Computed values

compound; symmetry; system; theory; remark; result
trigonal In₂GaAl₃N₆; P31m; In-site Ge (GeIn), site fraction 1/6; GGA-PBEsol; doubtful: it includes the strain energy of another functional's geometry; substitution energy 0.26 eV
orthorhombic W₂TiVO₈; Cmmm; -; MACE-MPA-0 (machine-learned potential); doubtful: it relaxed to a cell whose proportions differ from the given one's by over 8%; volume 11.5 Å³/atom
triclinic Y₂InGaAl₂N₆; P1; -; r²SCAN; -; mean electron effective mass 0.40 m_e
(110)-oriented tetragonal K₂ClBr surface; P4/mmm; film thickness 9.8 Å; HSE06@PBE; -; electron affinity 1.29 eV